Calculated properties

Task: estimate the DFT-LDA result for tetragonal GaAgO2 (P4/mmm).
Answer: formation enthalpy -1.00 eV/atom

Task: estimate the DFT-LDA result for tetragonal InPt5Si (P4/mmm).
Answer: formation enthalpy -0.55 eV/atom

Q: What does PET-OMAD-S+D3(BJ) (machine-learned potential) give for trigonal ordered Ga0.5Al0.5N (P3m1) (ordering with P3m1 symmetry, 33% of pairs unlike)?
A: The formation enthalpy is -1.11 eV/atom.

When CoSb2 (P21/c) is measured, the formation enthalpy is -0.188 eV/atom (single crystal, 298 K).
Q: What does GGA-PBE give for orthorhombic CoSb2?
A: The formation enthalpy is -0.16 eV/atom.

Task: estimate the r²SCAN result for hexagonal CrMo2N3 (P-6m2).
Answer: formation enthalpy -0.43 eV/atom

Q: What does DFT-LDA give for rhombohedral ordered GeSb2Se1.5Te2.5 (R3m)?
A: The formation enthalpy is -0.17 eV/atom.

Q: What does MACE-MPA-0 (machine-learned potential) give for hexagonal WAsBr (P-6m2) (remark: doubtful: it includes the strain energy of another functional's geometry)?
A: The formation enthalpy is 0.12 eV/atom.

Task: estimate the MACE-MPA-0 (machine-learned potential) result for TiMoN2 (P-3m1).
Answer: formation enthalpy -0.97 eV/atom